PdNi (space group R-3m), (10-10) surface, 4.6 Å film / DFT (LDA) (remark: doubtful: it includes the strain energy of another functional's geometry) / surface energy σ 2.5 J/m²
C16 Zr2Fe / DFT (LDA) (remark: doubtful: it includes the strain energy of another functional's geometry) / E_form -0.2 eV atom⁻¹
C49 titanium disilicide / DFT (LDA) / density of states within about 0.2 eV of the Fermi energy 0.270 states/eV per atom
HfNiAl (space group P-62m) / DFT-PBE (remark: doubtful: it includes the strain energy of another functional's geometry) / E_form -0.6 eV atom⁻¹
Sr2HfSnO6 (space group I4/m), neutral point defect V(Sr), periodic cell with 30 atoms / DFT-PBEsol / mean outward displacement of first-shell atoms from the defect site 0.135 angstrom / maximum host-atom displacement 0.271 angstrom
Au3Cd2 (space group C2/m), (001) surface, 9.5 Å film / DFT-PBEsol / surface energy σ 1.0 J/m²
Li2S (space group Immm), neutral Li vacancy, under +3.6% of biaxial strain in the (110) plane, 24-atom cell / r2SCAN+rVV10 (remark: doubtful) / total spin moment per cell 0.333 Bohr magnetons / highest spin magnetic moment among all atomic sites 0.077 Bohr magnetons
MoSSe (space group P-6m2), point defect As(Se), substitution level 1/8 / DFT (LDA) (remark: doubtful) / total spin moment per cell 0.000 Bohr magnetons / highest spin magnetic moment among all atomic sites 0.000 Bohr magnetons
Mg2ZnO3 (space group Immm), (001) surface, 4.5 Å film / DFT-PBEsol / conduction band minimum below the vacuum level 3.5 eV
ordered W0.375Mo0.625N (space group Pm), neutral point defect W(Mo) (site 2 of 5), periodic cell with 32 atoms / r2SCAN+rVV10 / density of states within about 0.4 eV of the Fermi energy 0.367 states/eV per atom
nickel trialuminide (NiAl3) (space group P2_1/m), (010) surface, 4.3 Å slab / DFT (r2SCAN) (remark: doubtful) / density of states within about 0.2 eV of the Fermi energy 0.522 states/eV per atom
C14 NbFe2, (10-10) surface, 8.1 Å slab / DFT-PBEsol / surface energy σ 3.2 J/m²